{"compound": "Mg2W3N5", "space_group": "P-6m2", "system": "element: N", "method": "r2SCAN, initial state alone", "mean initial-state estimate of the N 1s binding energy [eV]": 398.38, "range of the initial-state estimates of N 1s over the sites [eV]": 1.60}